Computed values

When monoclinic NdTaO₄ in P2/c, No. 13 is calculated with r²SCAN, the mean net atomic charge of Nd from Bader analysis is 2.28 e, the mean net atomic charge of Ta from Bader analysis is 2.96 e and the mean net atomic charge of O from Bader analysis is -1.31 e.
When Ca2Pt2P in C2/c is calculated with r²SCAN, the unscreened Drude plasma frequency ħω_p is 2.71 eV, the smallest principal value of unscreened ħω_p is 1.48 eV, the lowest plasmon energy is 13.71 eV, the absorptance averaged over the solar spectrum in the opaque limit is 53 %, the T_lum (film thickness 10 nm) is 40 % and the width of the photon-energy range with hyperbolic dispersion is 0.00 eV.